Computed values

* amorphous ternary oxide containing gallium and zinc in a mole ratio of 5 to 1, O atom (bonded to 3 Ga; 2.52 Å from the defect) at an O vacancy with two H 2.7 and 4.2 Å away (charge +2; as one H on metal and a hydroxyl; the missing O was bonded to 3 Ga; the metals nearest to the vacant site are Ga at 2.0 Å, Ga at 2.1 Å, Ga at 2.4 Å, Ga at 2.8 Å and Ga at 3.4 Å): r2SCAN (remark: such values missed their lab check; a learned potential made the glass) ¹⁷O NMR quadrupolar coupling parameter C_Q 3.80 MHz, EFG tensor asymmetry 0.44